Simulation summary

Within PBEsol ΔSCF on r2SCAN+rVV10 geometries, an N atom (in C6H18N3Sn; bonded to 2 C and Sn, and to Al of the surface; one of 2 alike) of reacted Sn(NMe2)4 (split into C6H18N3Sn (on Al) and C2H6N (on Al)) on bare (111)-oriented aluminum surface (coverage 0.91 per nm²) (remark: not checked against measurements; other products may be lower) is found to have a vacuum-referenced N 1s binding-energy shift (using the adsorbate-free surface work function) relative to N bonded to 2 C and Sn in gaseous Sn(NMe2)4 of -1.19 eV.
Within PBEsol ΔSCF on HSE06 geometries, an N atom (bonded to 3 Ga at 1.94 to 1.95 Å and 1 Ge at 2.02 Å; bonded to the added Ge; 1.6 Å into the GaN from the interface at the Ga face (0001) of GaN) at a Ga dangling bond (backed by three N) with Ge in place of the Ga (charge 0; 0.6 Å into the GaN from the interface at the Ga face (0001) of GaN) in a stack of Al2SiO5 on GaN(0001) (remark: atoms' shifts narrowly missed their lab check; one small model of the interface) is found to have a XPS binding-energy shift of N 1s from the same atom's defect-free value of -0.05 eV, an initial-state part of the defect-induced N 1s BE shift (same atom, with vs. without the defect) of 0.10 eV and a final-state component of the N 1s CLS vs. the same atom in the defect-free cell of -0.15 eV.
Within HSE06 ΔSCF on r2SCAN+rVV10 geometries, an N atom (bonded to N) of intact adsorbed N2 on clean monoclinic HfO2(001) surface (coverage 0.95 per nm²) (remark: not checked against measurements; the surface is metastable, as it has a lower form; less sure, as electrons probably drifted into a level that the hole pulls down) is found to have a ΔBE(N 1s) vs. N bonded to N in N2(g) of -1.53 eV.
An N atom (in C5H16NSi, which has no bond to the surface; bonded to H, 2 C and Si; donating an H bond to O) of reacted SiMe3(NMe2) (turned into C5H16NSi (with H from the slab, with no bond to the surface)) on amorphous Ta2O5 with 4.7 OH per nm² (coverage 0.79 per nm²) was studied in r2SCAN ΔSCF on r2SCAN+rVV10 geometries (remark: not checked against measurements; one small patch, and a learned potential made the glass; the surface is metastable, as it has a lower form; other products may be lower), where its binding-energy offset of the N 1s XPS peak from that of N bonded to 2 C and one Si in gas-phase N-(trimethylsilyl)dimethylamine equals 2.09 eV, its initial-state contribution to the N 1s core-level shift relative to N bonded to 2 C and Si in gas-phase SiMe3(NMe2) equals 3.10 eV and its N 1s final-state shift relative to N bonded to 2 C and Si in gas-phase DMATMS equals -1.01 eV.
Within CCSD(T) with a fixed core hole on r2SCAN+rVV10 geometries, an N atom (bonded to H and C) of gaseous isocyanic acid (HNCO) (isolated molecule) is found to have a N 1s core-level shift with respect to N bound to 3 H atoms in gaseous NH3 of 0.82 eV.
Within PBEsol ΔSCF on r2SCAN+rVV10 geometries, an N atom (in C10H31N5Ta; bonded to 2 C and Ta; one of 4 alike) of reacted Ta(NMe2)5 (turned into C10H31N5Ta (with H from the slab, on O)) on amorphous SiO2 bearing 4.1 OH groups per square nanometer (coverage 0.69 per nm²) (remark: not checked against measurements; one small patch, and a learned potential made the glass; the surface is metastable, as it has a lower form; other products may be lower) is found to have a ΔBE(N 1s) referenced to N with 2 C neighbors and one Ta neighbor in gaseous Ta(NMe2)5, 5-atom average of -0.16 eV.
An N atom (in C6H14N; bonded to 2 C, and to Ti of the surface) of the adsorbed product of the step SiH3(NiPr2) → SiH3* + NiPr2* on bare rutile TiO2(110) (coverage 0.87 per nm²) was studied in HSE06 ΔSCF on r2SCAN+rVV10 geometries (remark: not checked against measurements; the product may have lower forms), where its chemical shift of the nitrogen 1s binding energy relative to nitrogen bound to 2 C and Si in SiH3(NiPr2) vapour equals -0.31 eV.
Silicon on the nitrogen site paired with silicon on the nitrogen site in beta-trisilicon tetranitride (charge -2, on the N site with 3 Si at 1.73 to 1.74 Å, atom: N with 3 Si at 1.71 to 1.77 Å, 2.9 Å from the defect) was studied in PBEsol ΔSCF on r2SCAN geometries (remark: such values missed their lab check), where its N 1s core-level shift relative to the same site in the perfect crystal equals -1.79 eV and its N 1s XPS chemical shift vs. the mean of all nitrogen sites in the defect-free crystal equals -1.69 eV.
An N atom (bonded to 3 Ga at 1.87 to 1.94 Å and 1 Ge at 2.03 Å; bonded to the added Ge; 1.6 Å into the GaN from the interface at the Ga face (0001) of GaN) at a Ga dangling bond (backed by three N) with Ge in place of the Ga (charge 0; 0.4 Å into the GaN from the interface at the Ga face (0001) of GaN) in a stack of GaN/SiO2 heterostructure formed on the polar surfaces of GaN was studied in PBEsol ΔSCF on HSE06 geometries (remark: atoms' shifts narrowly missed their lab check; one small model of the interface), where its N 1s XPS peak shift towards higher binding energy from the mean peak position inside defect-free GaN equals -0.55 eV, its initial-state contribution to the N 1s core-level shift relative to the mean line position inside defect-free GaN equals -0.58 eV and its ΔE_B(N 1s), final-state component, referred to the average line inside the GaN in the defect-free structure equals 0.03 eV.
Within r2SCAN ΔSCF on r2SCAN+rVV10 geometries, an N atom (bonded to 2 C and Si, and to Pt of the surface; one of 2 alike) of intact adsorbed SiMe2(NMe2)2 on bare (111)-oriented platinum surface (coverage 0.94 per nm²) (remark: not checked against measurements) is found to have a work-function-corrected N 1s BE shift (adsorbate-free surface Φ added) relative to N bonded to 2 C and Si in gas-phase Me2Si(NMe2)2 of 1.47 eV, an initial-state part of the N 1s shift (relative to N bonded to 2 C and Si in gaseous SiMe2(NMe2)2, after adding the adsorbate-free surface's work function) of 4.24 eV and a final-state (screening) part of the N 1s shift (relative to N bonded to 2 C and Si in gaseous SiMe2(NMe2)2, after adding the adsorbate-free surface's work function) of -2.77 eV.
Gallium-site cadmium paired with nitrogen-site oxygen in hexagonal gallium mononitride (charge 0, atom: N with 3 Ga at 1.89 to 1.90 Å and 1 Cd at 2.16 Å, 2.2 Å from the defect) was studied in PBEsol ΔSCF on r2SCAN geometries (remark: such values missed their lab check), where its N 1s binding energy shift with respect to the pristine bulk equals -0.54 eV.
Within r2SCAN ΔSCF on r2SCAN+rVV10 geometries, an N atom (bonded to 2 C and Ti, and to Ge of the surface; one of 2 alike) of intact adsorbed Ti(NMe2)4 on bare Ge(100), with buckled dimers (p(2×2)) (coverage 0.78 per nm²) (remark: not checked against measurements) is found to have a N 1s photoemission binding-energy shift ΔE_b from the N site bonded to 2 C and Ti in an isolated TDMAT molecule of 0.80 eV, an initial-state part of the N 1s shift (relative to N bonded to 2 C and Ti in gaseous Ti(NMe2)4) of 2.70 eV and a final-state (screening) part of the N 1s shift (relative to N bonded to 2 C and Ti in gaseous Ti(NMe2)4) of -1.90 eV.